Simulation summary

Q: What does r2SCAN+rVV10 give for the cubic CsCl(110)/tetragonal HgCdTe2(100) [zincblende (110)] interface?
A: The ideal work of separation is 0.216 J m-2, the shortest nearest-neighbor distance across the interface is 2.62 Å and the interface dipole barrier is -1.26 eV.